Calculated properties

| crystal | symmetry | method | result |
|---|---|---|---|
| TiV<sub>4</sub>CrGa<sub>2</sub> | P4<sub>2</sub>/mcm | r2SCAN | maximum local moment m<sub>max</sub> 2.67 μ_B; saturation magnetic polarisation J<sub>s</sub> 0.00 T; absolute value of the spin polarization at E<sub>F</sub> 0.00 %; E(lowest non-FM order) − E(FM) -103 meV per magnetic atom |
| GdRu<sub>3</sub>B<sub>2</sub> | P6/mmm | r2SCAN | maximum local moment m<sub>max</sub> 7.12 μ_B; saturation magnetic polarisation J<sub>s</sub> 0.96 T; absolute value of the spin polarization at E<sub>F</sub> 18 %; E(lowest non-FM order) − E(FM) 35 meV per magnetic atom |
| CoNi<sub>4</sub>Cu | Pmmm | r2SCAN | maximum local moment m<sub>max</sub> 2.01 μ_B; saturation magnetic polarisation J<sub>s</sub> 0.80 T; absolute value of the spin polarization at E<sub>F</sub> 75 %; E(lowest non-FM order) − E(FM) 5 meV per magnetic atom |
| Ga<sub>3</sub>VO<sub>6</sub> | C2/c | r2SCAN+U | maximum local moment m<sub>max</sub> 1.50 μ_B; saturation magnetic polarisation J<sub>s</sub> 0.00 T; E(lowest non-FM order) − E(FM) -43 meV per magnetic atom |